{"compound": "trigonal Ge3SiSn4", "space_group": "#156", "system": "+3% biaxial strain in the (0001) plane", "method": "PBE+rVV10L", "near-Fermi-level density of states (DOS, window half-width ≈ 0.2 eV) [states/eV per atom]": 0.104}
{"compound": "monoclinic CoFe3Mn3", "space_group": "#8", "system": "-1% biaxial strain in the (100) plane", "method": "PBE", "remark": "doubtful", "near-Fermi-level density of states (DOS, window half-width ≈ 0.2 eV) [states/eV per atom]": 1.501}
{"compound": "orthorhombic AuCuSb", "space_group": "#25", "system": "-1.5% biaxial strain in the (001) plane, other dimensions held", "method": "r²SCAN", "near-Fermi-level density of states (DOS, window half-width ≈ 0.2 eV) [states/eV per atom]": 0.333}
{"compound": "cubic RuTaZn2", "space_group": "#225", "method": "PBEsol", "near-Fermi-level density of states (DOS, window half-width ≈ 0.2 eV) [states/eV per atom]": 0.408, "average electron speed at the Fermi level [10⁵ m/s]": 5.150}
{"compound": "KVSe2", "space_group": "R3m", "method": "vdW-DF2", "near-Fermi-level density of states (DOS, window half-width ≈ 0.2 eV) [states/eV per atom]": 1.049, "average electron speed at the Fermi level [10⁵ m/s]": 0.938, "DOS spin polarization near E_F [%]": 100, "largest single-site spin moment (m_max) [μ_B]": 2.159}
{"compound": "EuGe2-type calcium disilicide", "space_group": "#164", "method": "LDA", "near-Fermi-level density of states (DOS, window half-width ≈ 0.2 eV) [states/eV per atom]": 0.200, "average electron speed at the Fermi level [10⁵ m/s]": 6.440}
{"compound": "MoP", "space_group": "P-6m2", "system": "-2.4% uniaxial strain along [0001], other dimensions held", "method": "LDA (VWN)", "near-Fermi-level density of states (DOS, window half-width ≈ 0.2 eV) [states/eV per atom]": 0.388, "average electron speed at the Fermi level [10⁵ m/s]": 6.279}
{"compound": "trigonal As2B3GaSb2", "space_group": "#156", "system": "+0.8% uniaxial strain along [0001]", "method": "PBE", "near-Fermi-level density of states (DOS, window half-width ≈ 0.2 eV) [states/eV per atom]": 0.045}
{"compound": "TiSTe", "system": "sheet, +1.5% uniaxial strain in its plane, at right angles to a shortest lattice vector", "method": "revPBE", "near-Fermi-level density of states (DOS, window half-width ≈ 0.2 eV) [states/eV per atom]": 0.295, "strain energy per atom [meV/atom]": 1.330, "uniaxial stress (tension positive) [N/m]": 0.790}
{"compound": "AuZr2", "space_group": "I4/mmm", "method": "PBE", "remark": "doubtful", "near-Fermi-level density of states (DOS, window half-width ≈ 0.2 eV) [states/eV per atom]": 0.523, "average electron speed at the Fermi level [10⁵ m/s]": 4.212}
{"compound": "monoclinic AgAlNa4Sn2", "space_group": "#12", "system": "+2% uniaxial strain along [001]", "method": "LDA", "remark": "doubtful", "near-Fermi-level density of states (DOS, window half-width ≈ 0.2 eV) [states/eV per atom]": 0.154}
{"compound": "orthorhombic Fe2Mn", "space_group": "#65", "system": "+1.5% biaxial strain in the (001) plane, other dimensions held", "method": "revPBE", "near-Fermi-level density of states (DOS, window half-width ≈ 0.2 eV) [states/eV per atom]": 1.080, "DOS spin polarization near E_F [%]": 53.28, "largest single-site spin moment (m_max) [μ_B]": 2.387}